ilmenite MgTiO3, T = 300 K; DFT (r2SCAN); Λ_median of heat-carrying phonons: 48 nm; median speed of heat-carrying phonons: 4.7 km/s; median heat-carrier lifetime: 8.2 ps